{"formula": "Mo2Ba3O9", "sg": "#15", "xc": "hybrid DFT (HSE06)", "net magnetic moment [μB/atom]": 0.00}
{"formula": "CaNiGa4", "sg": "Cmcm", "xc": "DFT (r2SCAN)", "volume [Å³/atom]": 17.1}
{"formula": "CaNb2O4", "sg": "Pbcm", "xc": "r²SCAN, of the electrons alone, at long wavelengths", "birefringence": 1.144, "refractive index": 2.813}
{"formula": "Y2SiI2", "sg": "#166", "xc": "r²SCAN+D4", "shear modulus [GPa]": 15, "Young's modulus [GPa]": 37}
{"formula": "NbKSe2", "sg": "#194", "case": "temperature: 600, doping: 19", "xc": "scattering in proportion to the density of states in r²SCAN with spin-orbit coupling", "Seebeck coefficient with 10¹⁹ electrons per cm³ at 600 K, with scattering in proportion to the density of states [μV/K]": -494, "Seebeck coefficient with 10¹⁹ holes per cm³ at 600 K, with scattering in proportion to the density of states [μV/K]": 272}
{"formula": "PbCa3Se4(102) surface", "sg": "#47", "xc": "DFT (r2SCAN)", "surface energy [J/m2]": 0.38}
{"formula": "KNiAsO4", "sg": "R-3", "xc": "r²SCAN+U", "bulk modulus [GPa]": 69}
{"formula": "PdOsSc2(111) surface", "sg": "#225", "xc": "r²SCAN+rVV10", "work function [eV]": 3.62}
{"formula": "scheelite-type YAsO4", "xc": "a fit to the RPA's screening (on r²SCAN's bands)", "inverse range of the screening [Å⁻¹]": 1.48}
{"formula": "Cu4SrSi", "sg": "#65", "xc": "DFT (r2SCAN)", "net magnetic moment [μB/atom]": 0.00}
{"formula": "VK2S2F", "sg": "#10", "xc": "DFT (r2SCAN)", "density [g/cm³]": 2.08, "energy above competing phases [meV/atom]": 101, "cohesive energy [eV/atom]": 3.98}
{"formula": "SrY2Si3O10", "sg": "P-1", "case": "(010) surface", "xc": "r²SCAN+rVV10", "surface energy [J/m2]": 0.93}
{"formula": "SnTi4N3(10-11) surface", "sg": "#194", "xc": "DFT (r2SCAN)", "surface energy [J/m2]": 1.60}
{"formula": "Tl4GeS4", "sg": "#9", "xc": "DFT (r2SCAN)", "electronic permittivity by r2SCAN": 7.70}
{"formula": "chalcopyrite InCuS2", "sg": "#122", "xc": "MPB, on r²SCAN with the gap of HSE06", "least pitch of two waveguides at 1310 nm [nm]": 1130}
{"formula": "AlRuCo2", "sg": "#225", "xc": "DFT (r2SCAN)", "largest atomic moment [μB]": 1.73, "magnetisation [T]": 1.12, "size of the spin polarisation at Fermi level [%]": 30, "lead of parallel spins over the best other order [meV per magnetic atom]": 136}
{"formula": "Y7In3N2", "sg": "I4/mmm", "xc": "DFT (PBEsol)", "shear modulus [GPa]": 43, "Young's modulus [GPa]": 109}
{"formula": "AlGeSe3", "sg": "#162", "xc": "Boltzmann equation in r²SCAN+D4", "share of the lattice thermal conductivity that is tunnelling between modes at 300 K by the Boltzmann equation in r2SCAN [%]": 3.00, "mean lattice thermal conductivity at 300 K by the Boltzmann equation in r2SCAN [W/(m K)]": 6.38, "mean width of the phonons, as a share of their frequency, in r2SCAN with dispersion forces at 300 K [%]": 2.1, "lattice thermal conductivity in its worst direction at 300 K by the Boltzmann equation in r2SCAN [W/(m K)]": 1.28, "ratio of the lattice thermal conductivity in r2SCAN with dispersion forces at 300 K in the best direction to that in the worst": 7}
{"formula": "V2SnO6", "sg": "#136", "xc": "DFT (r2SCAN)", "largest atomic moment [μB]": 0.83, "magnetisation [T]": 0.25, "lead of parallel spins over the best other order [meV per magnetic atom]": 6}
{"formula": "Ag3BO3", "sg": "#167", "xc": "DFT (r2SCAN)", "remark": "without LO-TO splitting", "highest zone-center phonon frequency [cm-1]": 1243}
{"formula": "Al3Cu7Th2(100) surface", "sg": "#10", "xc": "DFT (r2SCAN)", "surface energy [J/m2]": 1.71}
{"formula": "Gd2ZrO5", "sg": "Pnma", "case": "temperature: 300", "xc": "Boltzmann equation in the hybrid HSE06", "remark": "without scattering by spins", "mean lattice thermal conductivity in HSE06 at 300 K [W/(m K)]": 4.85, "lattice thermal conductivity in its worst direction at 300 K by the Boltzmann equation in HSE06 [W/(m K)]": 3.72, "ratio of the best direction's lattice thermal conductivity to the worst's at 300 K by the Boltzmann equation in HSE06": 1.88}
{"formula": "CdMoN2", "sg": "P63/mmc", "case": "(0001) surface", "xc": "DFT (r2SCAN)", "ionization energy [eV]": 4.62}
{"formula": "Al2Mg3S6", "sg": "#146", "xc": "r²SCAN+rVV10", "net magnetic moment [μB/atom]": 0.00}